First-principles data

- P31c Ge3N4(10-10) on P4/nmm NdOBr(001): r²SCAN+rVV10 with HSE06 band edges (remark: 4f levels left out) ΔE_v (Ge3N4 relative to NdOBr) 2.07 eV, ΔE_c (Ge3N4 relative to NdOBr) 0.40 eV
- chalcopyrite CuAlTe2(110) grown on tetragonal AlInAs2(112) [zincblende (110)], lattice match 2: r²SCAN+rVV10 with HSE06 band edges (remark: not checked against measurements) ΔE_v (CuAlTe2 relative to AlInAs2) 0.14 eV, ΔE_c (CuAlTe2 relative to AlInAs2) 0.85 eV
- cubic ZnTe(110) grown on monoclinic TiS3(001): r²SCAN+rVV10 with HSE06 band edges ΔE_v (ZnTe relative to TiS3) 0.43 eV, ΔE_c (ZnTe relative to TiS3) 1.38 eV
- I-42d CuInS2(110) on F-43m AlP(110): r²SCAN+rVV10 with dielectric-dependent hybrid r²SCAN band edges ΔE_v (CuInS2 relative to AlP) 0.58 eV
- Nowotny–Juza LiZnN(110) grown on cubic ScNiBi(110): r²SCAN+rVV10 with HSE06 band edges ΔE_v (LiZnN relative to ScNiBi) -1.70 eV, ΔE_c (LiZnN relative to ScNiBi) 0.00 eV
- hexagonal AlN(11-20) grown on rhombohedral ScBO3(10-11): r²SCAN+rVV10 with HSE06 band edges ΔE_v (AlN relative to ScBO3) 2.22 eV, ΔE_c (AlN relative to ScBO3) 1.55 eV
- tetragonal CdSnP2(110) grown on tetragonal AgInS2(110): HSE06 (remark: not checked against measurements) ΔE_v (CdSnP2 relative to AgInS2) 0.52 eV, ΔE_c (CdSnP2 relative to AgInS2) 0.26 eV
- zircon-type HfSiO4(110) grown on zinc-blende BN(110): r²SCAN+rVV10 with HSE06 band edges ΔE_v (HfSiO4 relative to BN) -2.88 eV, ΔE_c (HfSiO4 relative to BN) -1.38 eV
- orthorhombic GeAsSe(001) grown on orthorhombic GeSe(100): r²SCAN+rVV10 with HSE06 band edges ΔE_v (GeAsSe relative to GeSe) -1.09 eV, ΔE_c (GeAsSe relative to GeSe) -0.14 eV
- monoclinic Cu2SnS3(010) grown on cubic AlP(110): r²SCAN+rVV10 with HSE06 band edges ΔE_v (Cu2SnS3 relative to AlP) 1.02 eV, ΔE_c (Cu2SnS3 relative to AlP) -0.65 eV
- B3 BeTe(110) grown on tetragonal Ga2AsP(100) [zincblende (110)]: r²SCAN+rVV10 with dielectric-dependent hybrid r²SCAN band edges (remark: not checked against measurements) ΔE_v (BeTe relative to Ga2AsP) -0.12 eV, ΔE_c (BeTe relative to Ga2AsP) 0.76 eV
- trigonal ZrS2(0001) grown on orthorhombic CuSbS2(001): r²SCAN+rVV10 with HSE06 band edges ΔE_v (ZrS2 relative to CuSbS2) -0.54 eV, ΔE_c (ZrS2 relative to CuSbS2) -0.51 eV
- tetragonal LuVO4(100) grown on rhombohedral NiBr2(0001): r²SCAN+rVV10 with HSE06 band edges ΔE_v (LuVO4 relative to NiBr2) -1.31 eV, ΔE_c (LuVO4 relative to NiBr2) -0.17 eV
- tetragonal MgSiAs2(110) grown on tetragonal AgAlS2(110): r²SCAN+rVV10 with dielectric-dependent hybrid r²SCAN band edges (remark: not checked against measurements) ΔE_v (MgSiAs2 relative to AgAlS2) 1.45 eV, ΔE_c (MgSiAs2 relative to AgAlS2) -0.38 eV
- cubic ZnTe(110) grown on cubic CaO(100): r²SCAN+rVV10 with HSE06 band edges ΔE_v (ZnTe relative to CaO) 1.74 eV, ΔE_c (ZnTe relative to CaO) -1.54 eV
- cubic AlAs(110) grown on α-Ge3N4(10-10): r²SCAN+rVV10 with HSE06 band edges ΔE_v (AlAs relative to Ge3N4) 1.15 eV, ΔE_c (AlAs relative to Ge3N4) -0.69 eV
- hexagonal WS2(0001) grown on cubic InSb(111)A: r²SCAN+rVV10 with HSE06 band edges ΔE_v (WS2 relative to InSb) -0.96 eV, ΔE_c (WS2 relative to InSb) 0.45 eV
- TiO2(112) [I4_1/amd] grown on tetragonal InGaP2(112) [zincblende (110)]: r²SCAN+rVV10 with HSE06 band edges ΔE_v (TiO2 relative to InGaP2) -2.40 eV, ΔE_c (TiO2 relative to InGaP2) -0.59 eV
- trigonal Mg3Nb6O11(11-20) grown on monoclinic HfSe3(001): r²SCAN+rVV10 with HSE06 band edges ΔE_v (Mg3Nb6O11 relative to HfSe3) 0.38 eV, ΔE_c (Mg3Nb6O11 relative to HfSe3) 0.74 eV
- hexagonal InN(10-10) grown on cubic SrTiO3(100): HSE06 (remark: this method missed its lab check) ΔE_v (InN relative to SrTiO3) 0.63 eV, ΔE_c (InN relative to SrTiO3) -2.00 eV
- Pm-3m LaAlO3(110) on R-3m RbTmO2(10-14): r²SCAN+rVV10 with HSE06 band edges (remark: 4f levels left out) ΔE_v (LaAlO3 relative to RbTmO2) -0.36 eV, ΔE_c (LaAlO3 relative to RbTmO2) -0.61 eV
- monoclinic BiVO4(010) grown on SiO2(001) [P4_12_12]: r²SCAN+rVV10 with HSE06 band edges ΔE_v (BiVO4 relative to SiO2) 1.28 eV, ΔE_c (BiVO4 relative to SiO2) -3.14 eV
- cubic CdSe(110) grown on tetragonal InGaAs2(100) [zincblende (110)], lattice match 3: HSE06 (remark: this method missed its lab check) ΔE_v (CdSe relative to InGaAs2) -1.04 eV, ΔE_c (CdSe relative to InGaAs2) -0.24 eV
- tetragonal K2MgH4(001) grown on scheelite-type SrZnF4(001): r²SCAN+rVV10 with HSE06 band edges ΔE_v (K2MgH4 relative to SrZnF4) 4.73 eV, ΔE_c (K2MgH4 relative to SrZnF4) 1.67 eV
- tetragonal AlInAs2(112) [zincblende (110)] grown on tetragonal InGaAs2(112) [zincblende (110)], lattice match 2: HSE06 (remark: not checked against measurements) ΔE_v (AlInAs2 relative to InGaAs2) -0.24 eV, ΔE_c (AlInAs2 relative to InGaAs2) 0.59 eV
- Fd-3m ZnGa2O4(111) on Pmn21 Cu2MgSiS4(110): r²SCAN+rVV10 with HSE06 band edges ΔE_v (ZnGa2O4 relative to Cu2MgSiS4) -1.81 eV, ΔE_c (ZnGa2O4 relative to Cu2MgSiS4) -0.49 eV
- P-3m1 SrMg2As2(0001) on I-42m Cu2ZnGeS4(001): r²SCAN+rVV10 with HSE06 band edges ΔE_v (SrMg2As2 relative to Cu2ZnGeS4) 0.64 eV, ΔE_c (SrMg2As2 relative to Cu2ZnGeS4) 0.84 eV
- tetragonal LaOF(100) grown on cubic La2O3(110): r²SCAN+rVV10 with HSE06 band edges ΔE_v (LaOF relative to La2O3) -0.28 eV, ΔE_c (LaOF relative to La2O3) 1.20 eV
- tetragonal AgInS2(110) grown on tetragonal InGaP2(100) [zincblende (110)]: r²SCAN+rVV10 with dielectric-dependent hybrid r²SCAN band edges (remark: not checked against measurements) ΔE_v (AgInS2 relative to InGaP2) -0.62 eV, ΔE_c (AgInS2 relative to InGaP2) -0.76 eV
- antiferroelectric PbZrO3(001) grown on tetragonal Cu2HgSiTe4(001): r²SCAN+rVV10 with HSE06 band edges ΔE_v (PbZrO3 relative to Cu2HgSiTe4) -1.16 eV, ΔE_c (PbZrO3 relative to Cu2HgSiTe4) 1.68 eV
- cubic InP(110) grown on skutterudite IrAs3(110): r²SCAN+rVV10 with HSE06 band edges ΔE_v (InP relative to IrAs3) -1.42 eV, ΔE_c (InP relative to IrAs3) -0.77 eV
- F-43m SiC(100) on Pa-3 RuSe2(100): r²SCAN+rVV10 with HSE06 band edges ΔE_v (SiC relative to RuSe2) -0.56 eV, ΔE_c (SiC relative to RuSe2) 0.44 eV